Calculated properties

BaCu(SeO3)2 in Pmn2_1 was studied in r2SCAN meta-GGA, where its bulk modulus B_0 equals 44 GPa. ZnFe4F12 in C2/m was studied in r²SCAN+U, where its bulk modulus B_0 equals 68 GPa. Y6ZnAl5 in Cmmm was studied in r2SCAN meta-GGA, where its bulk modulus B_0 equals 66 GPa. ScHf3C2Se2 in P3m1 was studied in r2SCAN meta-GGA, where its bulk modulus B_0 equals 156 GPa. Within r2SCAN meta-GGA, PuMn2 in R-3m is found to have a bulk modulus B_0 of 61 GPa. MnPd14Sn in P4/mmm was studied in r2SCAN meta-GGA, where its bulk modulus B_0 equals 175 GPa. Within r2SCAN meta-GGA, Ca6MgAl in I4/mmm is found to have a bulk modulus B_0 of 23 GPa. Within r²SCAN+rVV10, CsAuTe3 in C2/c is found to have a bulk modulus B_0 of 18 GPa. Within r2SCAN meta-GGA, La3Mg2Pd6 in Im-3m is found to have a bulk modulus B_0 of 73 GPa. Sr2Cu2TeSF2 in P4mm was studied in r2SCAN meta-GGA, where its bulk modulus B_0 equals 65 GPa. Ti2CuAl3 in R-3m was studied in r2SCAN meta-GGA, where its bulk modulus B_0 equals 127 GPa. Within r2SCAN meta-GGA, HfCoNiSi2 in I-4m2 is found to have a bulk modulus B_0 of 188 GPa. Y3Au2Zn4 in C2/m was studied in r2SCAN meta-GGA, where its bulk modulus B_0 equals 84 GPa. C15H8Br2N2 in P-1 was studied in r²SCAN+rVV10, where its bulk modulus B_0 equals 10 GPa. NbW2 in P-3m1 was studied in r2SCAN meta-GGA, where its bulk modulus B_0 equals 269 GPa. Within r2SCAN meta-GGA, Dy3InN in Pm-3m is found to have a bulk modulus B_0 of 96 GPa.